First-principles data

Task: estimate the DFT-r2SCAN result for MgAu8 (I4/mmm).
Answer: mean interband ε2 from 800 to 2500 nm 21

Task: estimate the DFT-r2SCAN result for V5Mn3 (P4/mmm).
Answer: mean interband ε2 from 800 to 2500 nm 45

Q: What does DFT-r2SCAN give for Zr3NiPt2Ga2Al (Amm2)?
A: The mean interband ε2 from 800 to 2500 nm is 26.

Task: estimate the DFT-r2SCAN result for Pd8Al2Se (P4/mmm).
Answer: mean interband ε2 from 800 to 2500 nm 52

Q: What does r²SCAN+rVV10 give for Y3ZrBi5 (P6_3/mcm)?
A: The mean interband ε2 from 800 to 2500 nm is 28.

Q: What does DFT-r2SCAN give for MoNiGe (Pnma)?
A: The mean interband ε2 from 800 to 2500 nm is 42.

Task: estimate the DFT-r2SCAN result for SrWMnP2 (I-4m2).
Answer: mean interband ε2 from 800 to 2500 nm 19

Task: estimate the DFT-r2SCAN result for Hf3NiRhPdAl3 (P-6).
Answer: mean interband ε2 from 800 to 2500 nm 27

Task: estimate the DFT-r2SCAN result for TaNiRh2 (P4/mmm).
Answer: mean interband ε2 from 800 to 2500 nm 26

Q: What does DFT-r2SCAN give for Au4ZnIn (Imma)?
A: The mean interband ε2 from 800 to 2500 nm is 35.

Q: What does DFT-r2SCAN give for Ti5MnAl2 (I4/mmm)?
A: The mean interband ε2 from 800 to 2500 nm is 35.

Q: What does DFT-r2SCAN give for Hf2ZnSi (P2_1/m)?
A: The mean interband ε2 from 800 to 2500 nm is 23.